Simulation summary

At the r²SCAN level, Zn₃Co₂Si (space group Fd3̄m) shows a second-order elastic constant C11 of 268 GPa, a second-order elastic constant C12 of 97.7 GPa and a second-order elastic constant C44 of 85.5 GPa.
According to r²SCAN, Au₆CuCa₃Ge₄ (space group Imm2) has a bare conduction-electron plasma energy Ep of 3.74 eV, a lowest unscreened intraband plasma energy over electric-field directions of 2.79 eV, a position of the lowest plasmon resonance of 12.73 eV, a −ε′/ε″ (633 nm) of 0.05, a solar absorptance of an opaque sample of 42 % and a luminous transmittance of a 10 nm thick film of 25 %.
At the r²SCAN level, Al₇Rh₄La₃ (space group C2/m) shows a bandwidth of hyperbolic dispersion of 0.00 eV and a mean interband ε″ (800–2500 nm) of 45.
According to r²SCAN, Sn₂CuPtLa (space group P2₁/m) has a 3d orbital population per Cu atom (occupied states) of 9.7, an occupied Cu 3d band center relative to the Fermi level of -3.19 eV, a 5s orbital population per Sn atom (occupied states) of 1.4, an occupied Sn 5s band center relative to the Fermi level of -7.81 eV, a 5p orbital population per Sn atom (occupied states) of 2.9 and an occupied Sn 5p band center relative to the Fermi level of -3.13 eV.
At the r²SCAN level, WRh2Pd4 (space group C2/m) shows a bare conduction-electron plasma energy Ep of 3.99 eV, a lowest unscreened intraband plasma energy over electric-field directions of 3.75 eV, a position of the lowest plasmon resonance of 9.12 eV, a −ε′/ε″ (633 nm) of 0.22, a solar absorptance of an opaque sample of 29 % and a luminous transmittance of a 10 nm thick film of 10 %.
At the r²SCAN level, Ru₂Ta (space group Cmmm) shows a 5d orbital population per Ta atom (occupied states) of 3.8, an occupied Ta 5d band center relative to the Fermi level of -2.81 eV, a 4d orbital population per Ru atom (occupied states) of 7.2 and an occupied Ru 4d band center relative to the Fermi level of -2.64 eV.
At the r²SCAN level, Pd₃La₃Si (space group C2/m) shows an average Bader volume of La of 23.7 Å^3, an average Bader volume of Pd of 26.3 Å^3 and an average Bader volume of Si of 18.9 Å^3.
At the r²SCAN level, Zn2In2Ga (space group P4/mbm) shows a bare plasma frequency ωpl of 8.84 eV, a root mean square (RMS) electron velocity on the Fermi surface of 12.6 ×10⁵ m/s, a ρ·λ of 8.20 ×10⁻¹⁶ Ω m², a smallest intraband plasma frequency of 8.53 eV, a largest intraband plasma frequency of 8.99 eV and a ρ × λ (best axis) of 7.87 ×10⁻¹⁶ Ω m².